First-principles data

With HSE06, we obtain for a neutral Pt interstitial in Pt3In4 (space group R-3m) (28-atom cell) a density of states within about 0.4 eV of the Fermi energy of 0.356 states/eV per atom. With optB88-vdW, we obtain for Br_B in AlB2-type TiB2 (1/16 substitution) (remark: doubtful: it includes the strain energy of another functional's geometry) a substitution energy of 9.66 eV.